{"compound": "tetragonal Mg2AlNbO6", "space_group": "I4/m", "method": "HSE06", "calculated E_g [eV]": 5.1}
{"compound": "rhombohedral In3Ga2As4Sb", "space_group": "R3m", "system": "at 1.5 GPa", "method": "HSE06", "calculated E_g [eV]": 0.0}
{"compound": "triclinic ZnIn3PTe2Se2", "space_group": "P1", "method": "LDA", "calculated E_g [eV]": 0.6}
{"compound": "MgZnGe2P4", "space_group": "I-4", "method": "r²SCAN+SOC", "calculated E_g [eV]": 1.5}
{"compound": "orthorhombic La2Au4Zn3Cd", "space_group": "C222", "method": "OFR2", "calculated E_g [eV]": 0.0}
{"compound": "hexagonal ScInS2", "space_group": "P63/mmc", "system": "-4.5% biaxial strain in the (0001) plane, other dimensions held", "method": "r²SCAN+rVV10", "calculated E_g [eV]": 0.4}
{"compound": "monoclinic CdSe", "space_group": "P21/m", "system": "at 1.5 GPa", "method": "TASK", "calculated E_g [eV]": 1.4, "experimental value": "CdSe (hexagonal, P63mc) at ambient pressure: band gap = 1.7 eV"}
{"compound": "NbZn2Si", "space_group": "P4/mmm", "method": "r²SCAN", "calculated E_g [eV]": 0.0}
{"compound": "CrPd2Zn", "space_group": "Fmmm", "method": "r²SCAN", "calculated E_g [eV]": 0.0}
{"compound": "monoclinic Rb2HOBr", "space_group": "P21/m", "method": "revTPSS", "calculated E_g [eV]": 3.9}
{"compound": "chalcopyrite CdGeAs2", "space_group": "I-42d", "system": "+3% uniaxial strain along [110]", "method": "HSE06", "calculated E_g [eV]": 0.4, "experimental value": "unstrained CdGeAs2 (I-42d): band gap = 0.53 eV (0 K)"}
{"compound": "triclinic Ga4Se3S5", "space_group": "P1", "system": "+2.4% biaxial strain in the (001) plane", "method": "mTASK", "calculated E_g [eV]": 2.1}
{"compound": "half-Heusler TiCoSb", "system": "+1.5% biaxial strain in the (001) plane, other dimensions held", "method": "GW (G0W0@PBE)", "calculated E_g [eV]": 1.4}
{"compound": "tetragonal Rh2ZnIn", "space_group": "P4/mmm", "method": "HSE06", "calculated E_g [eV]": 0.0}
{"compound": "hexagonal RbLuO2", "space_group": "P63/mmc", "method": "r²SCAN", "calculated E_g [eV]": 4.0}
{"compound": "monoclinic Sn3S4Se2", "space_group": "C2/m", "system": "-1.5% uniaxial strain along [010]", "method": "HSE12", "calculated E_g [eV]": 1.7}